Simulation summary

When a neutral Y vacancy (site 1 of 2) in Y2InAlN4 (Pm) (32-atom cell, from the pure elements) is calculated with hybrid DFT (HSE06) (remark: doubtful: it includes the strain energy of another functional's geometry), the formation energy is 10.08 eV.
When a neutral In monovacancy (site 2 of 2) in In3AlN2P2 (Pmm2) (supercell size: 32 atoms, reference: pure elements) is calculated with DFT-PBEsol, the formation energy is 3.87 eV.
We ran SevenNet-l3i5 (machine-learned potential) on a neutral Si monovacancy (site 2 of 3) in Ca2Pt3NiSi4 (P-4m2) (supercell size: 30 atoms, reference: pure elements) and found that its formation energy is 1.08 eV.
When a neutral Ni vacancy in TaRhNi4 (F-43m) (24-atom cell, from the pure elements) is calculated with DFT (LDA) (remark: doubtful: it includes the strain energy of another functional's geometry), the formation energy is 2.16 eV.